Simulation summary

| formula | case | method | remark | asymptotic reaction energy (separated reactants to separated products) [eV] |
|---|---|---|---|---|
| N dangling bond (backed by three Ga) near the interface of Si3N4 on the polar faces of GaN | 0.9 Å into the GaN from interface 2, the N face, (000-1), of GaN against Si3N4, total charge 0, reaction: N• + H2 → N-H + H | HSE06 | one path at one site in one model; not checked against measurements | -0.21 |
| Si DB (back-bond neighbors: 1 Ge, 1 O, 1 Si) near the SiO2/strained Si0.5Ge0.5(001) interface (in-plane lattice constant of Si) | 0.7 Å into the Si0.5Ge0.5 from interface 2, total charge 0, reaction: Si• + HF → Si-F + H | r²SCAN | one path at one site in one model; an end point may not be fully relaxed; not checked against measurements | 0.20 |
| near-interface Si dangling bond backed by three Si, HfO2 on Si(001) | 0.6 Å into the Si from interface 1, the upper (001) face of Si against HfO2, total charge 0, reaction: Si• + HF → Si-F + H | r²SCAN | one path at one site in one model; an end point may not be fully relaxed; not checked against measurements | 0.54 |
| a Si dangling bond (backed by two Si and one O) near the interface of Hf0.5Zr0.5O2/SiO2 on Si(001) | 0.6 Å into the Si from interface 1, the upper (001) face of Si against SiO2, total charge 0, reaction: Si• + H2 → Si-H + H | LC-ωPBE | one path at one site in one model; the same calculation in HSE06 missed its lab check | 0.89 |
| trivalent Ge center back-bonded to two Ge atoms and one O atom near the Ge(001)/SiO2 interface | 0.6 Å into the Ge from interface 1, total charge 0, reaction: Ge• + HCl → Ge-Cl + H | HSE06 | one path at one site in one model; an end point may not be fully relaxed; may include a change elsewhere in the stack; not checked against measurements | 1.85 |
| near-interface Si dangling bond backed by three Si, HfSiO4 on Si(001) | 0.6 Å into the Si from interface 1, the upper (001) face of Si against HfSiO4, total charge 0, reaction: Si• + H2 → Si-H + H | r²SCAN+rVV10 | one path at one site in one model; the same calculation in HSE06 missed its lab check | 1.21 |
| an As dangling bond (backed by two Ga) near the interface of Al2O3 on As-terminated GaAs(001) | 0.7 Å into the GaAs from interface 1, the upper As-terminated (001) face of GaAs against Al2O3, total charge 0, reaction: As• + H2 → As-H + H | RPBE | one path at one site in one model; not checked against measurements | 1.95 |
| Si-centred dangling bond with O₂Si back-bonds near the interface of SiO2 grown on Si(110) | 1.4 Å into the amorphous SiO2 from interface 1, total charge 0, reaction: Si• + H2 → Si-H + H | r²SCAN+rVV10 | one path at one site in one model; the same calculation in HSE06 missed its lab check | 0.81 |
| near-interfacial In DB backed by one O and two As in the HfO2/InAs(001) heterostructure (In-terminated substrate) | 0.3 Å into the InAs from interface 1, the upper cation-terminated (001) face of InAs against HfO2, total charge 0, reaction: In• + H2 → In-H + H | HISS | one path at one site in one model; not checked against measurements | 1.83 |
| trivalent Si center back-bonded to two Si atoms and one O atom near the Si(001)/Al2O3 interface | 0.6 Å into the Si from interface 2, the lower (001) face of Si against Al2O3, total charge 0, reaction: Si• + HF → Si-F + H | LC-ωPBE | one path at one site in one model; an end point may not be fully relaxed; not checked against measurements | -0.28 |
| Si₂Ge≡Ge• centre near the SiO2/relaxed Si0.75Ge0.25(001) interface | 0.9 Å into the Si0.75Ge0.25 from interface 1, total charge 0, reaction: Ge• + HCl → Ge-Cl + H | r²SCAN+rVV10 | one path at one site in one model; an end point may not be fully relaxed; not checked against measurements | 0.93 |
| near-interface Ge dangling bond backed by three Ge, HfO2 on Ge(001) | 0.7 Å into the Ge from interface 2, the lower (001) face of Ge against HfO2, total charge 0, reaction: Ge• + HF → Ge-F + H | LC-ωPBE | one path at one site in one model; an end point may not be fully relaxed; not checked against measurements | 0.87 |